Calculated properties

Q: What does ωB97M-V/SMD//B3LYP-D4 give for aqueous-phase Si–N bond cleavage by H2O in the silicon nitride model cluster SiF3-NHSiH3 (pure water, 2 explicit water molecules added, via the associative pathway) (remark: this method missed its lab check)?
A: The relative free energy ΔG of the adduct INT3 at 25 °C with the separated reactants as reference is 16.8 kJ mol⁻¹, the relative Gibbs energy of TS4 (hydrogen transfer, 25 °C, separated reactants taken as zero) is 23.8 kJ mol⁻¹, the ΔG of adduct intermediate IM4 with respect to the separate reactants at 25 °C is -19.4 kJ mol⁻¹ and the Gibbs free energy change from the separated reactants to the product complex at 25 °C is -45.8 kJ mol⁻¹.

Task: estimate the DD-PBE0 on HSE06 geometries result for substitutional Hg on the Mg site in MgO (magnesium oxide) (charge -1, spin 1/2, about Oh symmetry, nucleus: Mg with 6 O at 2.10 to 2.11 Å, 5.15 Å from the atom with the most spin, mean of 24 alike).
Answer: ²⁵Mg NQCC 0.46 MHz and site spin magnetisation (Voronoi-cell integration) 0.000 electrons